Calculated properties

a-InGaZnO (In:Ga:Zn = 2:1:2), 10 non-hydroxyl O atoms (those within 4 Å of the defect) at interstitial H (charge +1; as a hydroxyl; nearest metals Zn at 2.4 Å, In at 2.7 Å, In at 2.7 Å, In at 2.8 Å and Zn at 2.9 Å) by r²SCAN (remark: not checked against measurements; a learned potential made the glass; without the cell's charged background, about 0.2 eV higher per unit of positive charge) → average O 1s XPS binding-energy shift (initial-state approximation, referenced to the same atoms without the defect) -0.14 eV
anatase (titanium(IV) oxide), point defect Y_Ti, total spin moment of 1 μB in the 0 charge state and 0 μB in the -1 charge state by HISS + one-dimensional multiphonon theory with HSE06 coupling (remark: the same atoms are lower as another defect; the host also self-traps holes; near or past the s-wave limit, so it only shows fast capture; such values missed their lab check badly, and real capture can be far faster) → hole capture cross-section σp at 300 K via direct multiphonon emission, defect charge q = -1 before capture 4.6e-14 cm²
substitutional F on the O site in amorphous Ga-Zn-O (Ga:Zn = 1:2), where the host O had bonds of 1.85 Å to Ga and 2.01, 2.01 and 2.10 Å to Zn, Fermi level at the bottom of the conduction band, with respect to 1/2 F2 and 1/2 O2 by HSE06 (remark: a learned potential made the glass; not checked against measurements; one site in one model; may include the glass's own relaxation) → ΔEf (charge +1) -0.05 eV, ΔEf (charge -1) -0.09 eV
Si3Ge (P-4m2) with Sn on 1.04% of the Si sites (3.8×10²⁰ cm⁻³), ordered alloy, periodic array of neutral dopants, site beside 2 Si and 2 Ge, at the undoped r2SCAN lattice, site symmetry mm2 by r²SCAN (remark: not checked against measurements; another form is close in energy, and other methods may prefer it) → average bond length around Sn 2.546 Å, smallest interatomic separation between Sn and its nearest neighbors (NN) 2.531 Å, longest first-neighbour distance around the tin atom 2.560 Å, Sn off-centering distance 0.00 Å, ⟨dNN⟩ of the replaced atom in the pure host 2.379 Å, direction-averaged linear strain of the lattice at zero stress 0.154 %
acetylacetone (enol) adsorbed on Ge(100)-(2×1), with one SH and one H on each dimer, and every SH on the same side of the row, intact molecule, surface coverage 0.78 nm^-2 by r2SCAN+rVV10 → net Bader charge of the adsorbate 0.00 e, shift in the local vacuum level above the surface upon adsorption -0.39 eV
second intermediate in the aqueous cleavage of the Ti-N bond of TiF3-NHTi(OH)3 (a cluster model of the oxidised surface of a nitride of Ti) by H2O2 (keeping its O-O bond), 3 further explicit waters, etchant at 1 mol/L, a path on which the metal first binds the new group; at this point: with the bond whole and a new group other than water on the metal by ωB97M-V/SMD//B3LYP-D4 → Wiberg bond order between the central Ti and the leaving N 0.47, IAO-derived charge of the titanium center 1.60 e, leaving-nitrogen IAO charge -0.95 e
clean Si(100)-p(2×2) asymmetric-dimer surface after addition of 13.5 Cl/nm², one impact of a neutral 25 eV Ar atom, perpendicular impact, aimed 1.76 Å laterally from a Cl atom 2.7 Å beneath the top and 1.50 Å from a Si atom 7.7 Å beneath the top, 0 K slab, at the instant of greatest force on the projectile by r2SCAN+rVV10 on r2SCAN geometries (remark: not checked against measurements; one trajectory, not a mean) → E_pot relative to the resting slab plus the isolated projectile 13.61 eV
shorted capacitor of wurtzite Al0.67Sc0.33N (0001) on Mo(110) and under Ti-ended TiN(111), 8 cation planes thick, ordered alloy with zigzag chains of the rarer cation, bcc Mo and rock-salt TiN strained to fit the film, abrupt single-domain model, polarized away from the top interface, planes counted from the interface that the polarization points away from by r2SCAN+rVV10 (remark: not checked against measurements; the top electrode is strained by up to 5.6%) → layer-projected DOS at the Fermi energy, cation layer 1 0.059 per eV per cation, layer-projected DOS at the Fermi energy, cation layer 2 0.0069 per eV per cation, layer-projected DOS at the Fermi energy, cation layer 3 0.00079 per eV per cation, layer-projected DOS at the Fermi energy, cation layer 4 0.00011 per eV per cation, layer-projected DOS at the Fermi energy, cation layer 5 0.00028 per eV per cation, layer-projected DOS at the Fermi energy, cation layer 6 0.0013 per eV per cation
adsorbate-free Pt(111) surface, ordered monolayer of the carboxylic acid C7H6O2 (R-COOH → RCOO* + ½ H2, R = phenyl), surface density 4.28 molecules per nm², 2 in each cell by rev-vdW-DF2 → average number of bonds between adsorbate and surface, Nb 2 per molecule, mean bond length between adsorbate O and surface Pt 2.10 Å
polar orthorhombic (Pca21) ZrO2 with Nd on 6.25% of the cation sites and compensating vacancies on 1.56% of the O sites, (001) film at -2% biaxial strain, one quasi-random Zr30Nd2O63 cell, uniform polarization reversal with oxygen crossing the cation planes, through Pbcm by HSE06 on r2SCAN+rVV10 geometries (remark: 4f levels left out) → calculated band gap (at the transition state) 4.80 eV
excess oxygen atom in a-Ta50Si20N30, in one simulation cell, at the highest saddle point of the most favorable long-range diffusion path, 2.02, 2.17 and 2.27 Å from neighboring Ta atoms, excluding zero-point energy by r²SCAN (remark: not checked against measurements; a site's energy may be too low, if the glass itself settled; a most stable site has a host atom moved to another place, and a lower one may have been missed; for H in metallic glasses such barriers are mostly above the measured ones; a learned potential made the glass) → activation energy of the diffusion coefficient 2.10 eV
TiAl [P4/mmm], Br migration by the interstitial mechanism, in the fastest direction, along [001], under 1 bar each of HBr and H2, as if the solution stayed dilute and no compound formed by r2SCAN+rVV10 + harmonic transition-state theory on rescaled r2SCAN geometries and vibrations (remark: not checked against measurements; run without spin, though r2SCAN would give the crystal moments) → log10 P (permeability in atoms/m/s, T = 100 °C) -64.3, log10 P (permeability in atoms/m/s, T = 400 °C) -27.9, log10 P (permeability in atoms/m/s, T = 800 °C) -10.9
HCOOH(ads) → CHOH(ads) + O(ads) on Me-amd-precovered (2.5 nm⁻²) Ir(111), 1.61 nm² cell, Me-amd: N,N'-dimethylacetamidinate by r2SCAN+rVV10//rev-vdW-DF2 (remark: not checked against measurements) → reaction energy E_rxn, non-interacting separate adsorbates 0.29 eV
F_N near the Al2O3/GaN(0001) interface, Ga-face GaN(0001)/Al2O3, interface no. 1, 0.4 Å on the GaN side by TASK (remark: one site in one model; shallow levels aren't counted; includes a wider rearrangement of the stack) → lowest-energy charge state with the Fermi level at the GaN valence band edge 2 e, q (EF at GaN CBM) -2 e
hexagonal 2H-MoTe2 (P63/mmc) with Mo sites 4.17% occupied by Zr (5.4×10²⁰ dopants/cm³), bulk layered host, neutral dopants in periodic supercell geometry, lattice held at undoped r2SCAN+rVV10 values, site sym. mm2, w/o SOC by TASK on r2SCAN+rVV10 geometries (remark: not checked against measurements; another form is close in energy, and other methods may prefer it) → calculated average position of the spin-minority impurity-derived gap band with respect to the valence band top 0.23 eV, calculated E_min − EV for the minority-spin impurity band in the band gap 0.20 eV, calculated in-gap impurity band (IB) upper edge for minority spin (VBM = 0) 0.30 eV, minority-spin in-gap impurity band filling 0.0 %, projection of the spin-down (minority) in-gap impurity band onto the Zr atom 8 %, weight on the first coordination shell of Zr of the minority-spin impurity band (IB) within the bandgap 7 %
Ge4Se3S [P-1], interstitial Ru, an ordered alloy by HSE06 (remark: a lower state may be missing; this method missed its lab check) → highest stable charge q 2 e, lowest stable defect charge state -2 e
CH3CH(CH3)OH(ads) → CH3CH(CH3)O(ads) + H(ads) on Ru(0001) at a C2H5 precoverage of 4.9 nm⁻², cell cross-section 1.02 nm^2 by harmonic transition-state theory on rev-vdW-DF2 (remark: this method missed its lab check on clean surfaces' barriers; the layer has a lower arrangement that the search missed; the search may have missed a lower arrangement of the layer; may be too fast, as any rise to the separated fragments isn't counted) → log10 kf(200 °C) in s⁻¹ 8.2, log10 kf(300 °C) in s⁻¹ 9.0, log10 kf(400 °C) in s⁻¹ 9.6
β-Si3N4(0001) (NH2: 6.0 nm⁻², NH: 6.0 nm⁻²), band of the rock of CH3 bonded to Si (mixed with the antisymmetric Si-C stretch of CH3 bonded to Si; the 3rd highest in wavenumber of 3 such; one mode per cell) at the reacting site after the step N-H* + SiMe3Cl → N-SiMe2Cl* + CH4, supercell cross-section 1.5 nm² by rev-vdW-DF2 (remark: such values missed their lab check in r2SCAN+rVV10; the product may have lower forms) → harmonic vibrational wavenumber ν̃ 679 cm^-1
the gas-phase oxidative addition Ir(CH2CHCH2)(CO)2 + H2O → IrH(CH2CHCH2)(OH)(CO)2 by PW6B95-D3(BJ)//ωB97X-D3(BJ) (remark: the same calculation in ωB97M-V missed its lab check on transition metals' reaction enthalpies) → H(products) − H(reactants) at 298 K 36.4 kJ mol⁻¹
one H atom on free-standing graphene with a 21.8° tilt boundary of pentagons and heptagons by transition-state theory on HSE06-D3(BJ) on r2SCAN+rVV10 geometries (remark: not checked against measurements; bonds of the sheet break open; the atom probably desorbs more easily than it passes; rough, by a factor of ten or more; no tunnelling) → log₁₀(k/s⁻¹) for through-sheet barrier crossing from the landing site at 25 °C -39.6, log₁₀(k/s⁻¹) for through-sheet barrier crossing from the landing site at 400 °C -10.1
breakdown of the cyclopentadienyl complex Al(CH3CH(CH2)CH3)2(Cp) into Al(CH3CH(CH2)CH3)(Cp) and CH3CH(CH2)CH3 (all adsorbed) on the aluminum/iridium-terminated (110) face of IrAl by r2SCAN+rVV10//rev-vdW-DF2 (remark: the same calculation in rev-vdW-DF2 missed its lab check; an adsorbate's ring lies on the surface, and has nearly left its metal) → intrinsic activation energy of the surface step, from the adsorbed reactant 0.41 eV
amorphous Al2O3 with 7.2 F per nm², O atom (bonded to H and O, and to Al of the surface) of intact adsorbed H2O2, coverage 0.90 per nm² by PBEsol ΔSCF on r2SCAN+rVV10 geometries (remark: its lab check passed, but had no case like this; one small patch, and a learned potential made the glass; the surface is metastable, as it has a lower form; a bond of the surface opens; less sure, as electrons probably drifted into a level that the hole pulls down) → O 1s core ionization energy (relative to the vacuum level of the surface with no adsorbate, calibrated using one experimental peak) 542.31 eV, O 1s core-level shift with respect to the substrate line 4.57 eV
elemental rhodium [Fm-3m], decohesion at a (111) layer of tellurium atoms substituting for rhodium, Te areal density 4.0 nm⁻², i.e. 1 per 4 in-plane primitive cells, uncharged cell, interlayer spacing 2.19 Å at the cut by r²SCAN → rigid separation energy in the large-separation limit 3.415 J/m2
α-cristobalite SiO2(101) with 4.9 single silanols per nm², band of the rock of CH3 bonded to C (the highest in wavenumber of 5 such; 2 modes per cell) at the reacting site after the step O-SiMe3* + [AlMe2(OiPr)]2 → O-Al2Me3(OiPr)2* + SiMe4 (earlier: SiMe3(NMe2) binds at O-H and loses NMe2 as HNMe2), 1.6 nm² cell by rev-vdW-DF2 (remark: not checked against measurements; the product may have lower forms) → infrared intensity I⊥ (per cell, field perpendicular to the surface plane) 1.3 km/mol